Simulation summary

[PET-OMat-S+D3(BJ) (machine-learned potential)] (1 1 0) tetragonal Al2CS surface in I-42d, 5.3 Å film: surface energy σ = 1.8 J/m2
[r2SCAN+D3(BJ)] monoclinic HfV2SnS8 in Pm: ΔHf = -1.1 eV atom⁻¹
[DFT-r2SCAN] Sc5SnTe5 in C2/m, (100) surface, 18.4 Å film: surface energy σ = 1.0 J/m2
[PBEsol0] CdHgTe2 in I-42d, Pb substituting for Cd, 1 in 8 (remark: doubtful: the step to a band edge, which was taken from another method's bands, may not hold here): computed maximum bandgap in the neighbourhood of the Fermi energy = 0.927 eV, computed ε(lowest unoccupied) − ε(highest occupied) = 0.927 eV
[DFT-PBEsol] cubic TaNiAgAl in F-43m, substitutional cobalt impurity at the nickel site (CoNi), 1 in 8: substitutional energy = 0.0 eV
[DFT-PBEsol] Rb2PdCl3I in Amm2: bulk modulus K = 12 GPa
[DFT (LDA)] cubic SiN2 in Pa-3, substitutional fluorine impurity at the nitrogen site (FN), 1 in 16 (remark: doubtful: it includes the strain energy of another functional's geometry): substitutional energy = 0.4 eV
[DFT-r2SCAN] Ni6Zn2Ge, (10-10)-oriented film, about 12 Å thick (on the ordered crystal's own axes), with Pd for the outermost Ni: density of electronic states g(E) within roughly 0.2 eV on either side of the Fermi level = 0.664 states/eV per atom
[DFT-PBEsol] BaPtGa in P4/nmm, (100) surface, 9.3 Å film: E_vac − EF = 2.9 eV
[DFT-PBEsol] tetragonal KAg2SbSe4 in I-42m (remark: doubtful: the gap is so narrow that the bands may be crossed or inverted): computed smallest valence-to-conduction band gap at the same k-point = 0.772 eV
[DFT-r2SCAN] ScAu3 in Pmmn, (001) surface, 5.0 Å film: surface energy σ = 0.9 J/m2
[r2SCAN+rVV10] In3AlSe6 in Cm, P substituting for Se (site 2 of 6), 1 in 18: net spin magnetic moment per cell = 1 μ_B, largest atomic spin magnetic moment = 0.523 μ_B
[DFT-HSE06] (0 1 0) monoclinic ordered Cd0.5Hg0.5Se surface in Cm, 10.8 Å film: surface energy σ = 0.2 J/m2
[DFT-PBEsol] tetragonal Mg2HgZnSe4 in I-42m: lowest optical-branch frequency at the BZ center (negative for an imaginary mode) = 39.96 cm-1
[DFT-r2SCAN] (1 0 0) tetragonal UCoAs2 surface in P4/nmm, 7.8 Å film: density of electronic states g(E) within roughly 0.2 eV on either side of the Fermi level = 0.765 states/eV per atom, spin polarization around the Fermi energy = 46.60 %, largest atomic spin magnetic moment = 2.025 μ_B
[optB86b-vdW] NaCl-type InP, substitutional nickel impurity at the indium site (NiIn), 1 in 16 (remark: doubtful: it includes the strain energy of another functional's geometry): substitutional energy = 0.1 eV